DFT results

formula & space group & theory & remark & surface energy σ [J/m2] \\
\hline
B$_{5}$CP$_{5}$Si (01$\bar{1}$8) surface & #156 & r2SCAN+rVV10 & may be polar & 2.3 \\